MgNi4As2 (space group P4_2/mnm) | r²SCAN | plasma frequency 3.61 eV | Fermi velocity v_F (rms) 3.57 ×10⁵ m/s | ρλ 15.2 ×10⁻¹⁶ Ω m² | ω_p,min 3.25 eV | maximum plasma frequency 4.24 eV | product of bulk resistivity and mean free path (ρ_0λ) along the optimal axis 12.5 ×10⁻¹⁶ Ω m²
Sr4MgRh3O12 (space group Im-3m) | r²SCAN | optical absorption per unit volume of a small spherical particle in water between 400 and 700 nm 30 μm²/μm³ | optical absorption per unit volume of a small spherical particle in water between 700 and 1350 nm 15 μm²/μm³
CaAg8Bi3 (space group P3m1) | r²SCAN | density of states at the Fermi level 0.29 per eV per atom
Zr5GaSi3 (space group P63/mcm) | r²SCAN | bare Drude plasma energy 2.93 eV | minimum Drude plasma frequency over polarization directions 2.11 eV | lowest plasmon energy 17.31 eV | solar absorptance of an opaque sample 47 % | visible light transmittance of a 10 nm film 23 % | spectral width of the hyperbolic regime 0.00 eV
In6Ga2Bi (space group C2/m) | r²SCAN | stiffness matrix element C44 13.4 GPa | stiffness matrix element C55 5.0 GPa | stiffness matrix element C66 -0.1 GPa | stiffness matrix element C15 0.0 GPa | stiffness matrix element C25 -1.4 GPa | stiffness matrix element C35 -1.6 GPa
Cs2OsCl2F4 (space group Fmmm) | r2SCAN+rVV10 | ⟨q_Bader⟩(Cs) 0.91 e | ⟨q_Bader⟩(Os) 2.05 e | ⟨q_Bader⟩(Cl) -0.55 e | ⟨q_Bader⟩(F) -0.69 e
Mn2Rh3Ge (space group P-3m1) | r²SCAN | NN Mn–Rh separation 2.60 Å | NN Rh–Ge separation 2.60 Å
CaZn2Al3 (space group P6/mmm) | r²SCAN | B_0 69 GPa
Y3ReB7 (space group Cmcm) | r²SCAN | plasma frequency 1.79 eV | Fermi velocity v_F (rms) 2.16 ×10⁵ m/s | ρλ 36.9 ×10⁻¹⁶ Ω m² | ω_p,min 1.51 eV | maximum plasma frequency 2.20 eV | product of bulk resistivity and mean free path (ρ_0λ) along the optimal axis 25.8 ×10⁻¹⁶ Ω m²
ZnMn3O7 (space group R-3) | r2SCAN+U+rVV10 | calculated direct band gap 2.19 eV
CrNi2Pt3 (space group Cmmm) | r²SCAN | plasma frequency 2.82 eV | Fermi velocity v_F (rms) 2.05 ×10⁵ m/s | ρλ 14.9 ×10⁻¹⁶ Ω m² | ω_p,min 2.12 eV | maximum plasma frequency 3.21 eV | product of bulk resistivity and mean free path (ρ_0λ) along the optimal axis 12.3 ×10⁻¹⁶ Ω m²
TlDyP2Se6 (space group P21) | r2SCAN+rVV10 shifted to the HSE06 gap | refractive index along the b axis at 589 nm 3.04 | index of refraction at 589 nm along a principal axis tilted 16° from a 3.04 | n (λ = 589 nm, E at 17° to c) 3.14